First-principles data

Br2O2PbZr in P4mm
functional: LDA
electron effective mass: 1.15 m_e

indium niobate in Cmmm, lattice fixed to that of BiNbO4
functional: HSEsol
calculated band gap: 2.99 eV